Computed values

crystal; space group; system; theory; remark; result; expt.
Co₃Pt₂Cu₃; P4̄m2; +2.25% uniaxial deformation along [001]; PBEsol; -; magnetization M 0.74 Bohr magnetons per atom; -
AlOCl; -; freestanding sheet; PBEsol; -; E_vac − E_VBM 7.86 eV; -
CrFe₄; C2/m; -; MACE-MPA-0 (machine-learned potential); -; K0 186 GPa; -
FePdNi₆; P4/mmm; -; r²SCAN; -; formation energy per atom -0.04 eV per atom; -
Zr₃NbC₄; R3̄m; +2.4% uniaxial deformation along [11̄00]; PBE; -; "DOS near EF (about ±0.2 eV) 0.274 states/eV per atom; strain energy Es 8.807 meV per atom; uniaxial stress σ (positive in tension) 9.447 GPa"; -
CuCo₆Ni; Pm; -; PBEsol; -; "volumetric mass density 9.419 g/cm^3; ⟨dNN⟩ 2.427 Å; unit-cell parameter a 4.288 Å; b lattice parameter 2.438 Å; c-axis lattice parameter 8.126 Å; ∠(a, c) of the conventional cell 99.13 deg"; -
TiVW₂N₂; C222₁; (001) biaxial strain, ε = -3%; PBE; -; calculated bandgap energy 0.00 eV; -
Nb₄RuAlC₂; P3̄m1; -; LDA; -; formation energy per atom -0.48 eV per atom; -
ordered Ge₂.₅Si₀.₅N₄; I4̄; -; PBEsol; -; total (electronic + ionic) dielectric constant 11.6; -
ordered In₀.₅Al₁.₅O₃; R3̄; -; PBEsol; without LO-TO splitting; ω_max(Γ) 684 1/cm; -
Hg2ZnTe3; Imm2; +0.75% biaxial strain in the (010) plane; PET-OMAD-S+D3(BJ) (machine-learned potential); -; frequency of the lowest Γ-point optical mode (negative values denote imaginary frequencies) 16.99 1/cm; -
BaMnPSb; I4/mmm; -; revPBE; -; magnetization M 0.00 Bohr magnetons per atom; -
zinc-blende TiC; F-43m; -; LDA; -; formation energy per atom -0.12 eV per atom; TiC (NaCl type, Fm-3m): formation enthalpy -184.1 kJ/mol (298 K)
Si₃CGe₂; P3m1; -; SevenNet-0 (machine-learned potential); -; volume 17.2 Å³ per atom; -
LaSiGeTaO8; I-4m2; +0.75% biaxial strain in the (100) plane; PBEsol; doubtful; reciprocal of the direction-averaged inverse hole effective mass 0.935 m0; -
K₃Cl₂Br; P6̄m2; P6̄m2-ordered, unlike-pair fraction 25%; PBE; -; formation energy per atom -1.91 eV per atom; -
Ge₂SbBiTe₅; P3m1; -; rev-vdW-DF2; -; reciprocal of the direction-averaged inverse hole effective mass 0.064 m0; -
BiSb₃Se₆; R3m; -; LDA; without LO-TO splitting; ω_max(Γ) 206 1/cm; -
CoPdNi₂Si₂Ge₂; Pm; same cell size and shape as PtPdNi₂Si₂Ge₂; PBEsol; -; "⟨dNN⟩ 2.349 Å; ⟨d⟩ from the Co site to its 10 NNs 2.564 Å"; -
ferroelectric LiTaO3; R3c; started as R3c; r²SCAN; doubtful: it includes the strain energy of another functional's geometry; formation energy per atom -2.93 eV per atom; formation enthalpy -1419.2 kJ/mol (hexagonal, 298 K)
ordered Mg₀.₅Cd₀.₅SnO₃; R3; -; MACE-MPA-0 (machine-learned potential); without LO-TO splitting; ω_max(Γ) 601 1/cm; -
MgCd2SnO4; Amm2; +1% uniaxial strain along [010]; r2SCAN+D3(BJ); -; "unit-cell parameter a 3.708 Å; b lattice parameter 6.962 Å; c-axis lattice parameter 9.231 Å; volumetric mass density 6.019 g/cm^3; ⟨dNN⟩ 2.048 Å; shortest bond length from Mg to its first coordination sphere 1.947 Å"; -
InPd6Au; P4/mmm; -; SevenNet-0 (machine-learned potential); -; "G_Hill 31.04 GPa; Young's modulus (Voigt–Reuss–Hill average) 86.89 GPa; C11 167.0 GPa; C12 130.5 GPa; C13 135.4 GPa; C33 164.8 GPa"; -
HfTa₂WC₄; R3m; -; PBEsol; -; volume 11.0 Å³ per atom; -